PBEsol gives Sb replacing Te (next to 1 Hg and 3 Zn) in mercury zinc telluride (HgZnTe2) (P3m1) (1 in 18) a calculated gap between the highest occupied and lowest unoccupied levels of 0.000 eV.